Compound; Case; Method; Result
Al(N(CH3)2)(CH3) adsorbed on Mo(110); -; rev-vdW-DF2; "shortest adsorbate-to-substrate Al–Mo bond distance 2.66 Å; shortest adsorbate-to-substrate N–Mo bond distance 2.24 Å; Al-C bond length of the adsorbed species 1.97 Å; Al-N bond length of the adsorbed species 1.95 Å; C-N bond length of the adsorbed species 1.47 Å"
gaseous ScCl2Br⁻; doublet, anion of: bromodichloroscandium; ωB97X-D3(BJ); "ω_harm (mode 1 of 6, numbered by increasing wavenumber) 67 1/cm; ω_harm (mode 2 of 6, numbered by increasing wavenumber) 76 1/cm; ω_harm (mode 3 of 6, numbered by increasing wavenumber) 78 1/cm; ω_harm (mode 4 of 6, numbered by increasing wavenumber) 228 1/cm; ω_harm (mode 5 of 6, numbered by increasing wavenumber) 352 1/cm; ω_harm (mode 6 of 6, numbered by increasing wavenumber) 386 1/cm"